Calculated properties

zincblende gallium(III) arsenide, pair made of a vacancy on the gallium sublattice and a sulfur-on-arsenic substitution, charge 0, spin 1, about Cs symmetry, nucleus: As with 4 Ga at 2.45 to 2.48 Å, 4.11 Å from the atom with the most spin, mean of 2 alike by PBEsol on HSE06 geometries (remark: the ground state is unsure) -> eQV_zz/h at the ⁷⁵As nucleus 10.6 MHz, integrated spin magnetization in the atom's Voronoi volume 0.038 electrons